osmium [P6₃/mmc], Cᵢ, ground-state configuration, C adjacent to 6 Os | r2SCAN meta-GGA | Bader charge of C: -0.93 e | Bader volume of C: 6.6 Å³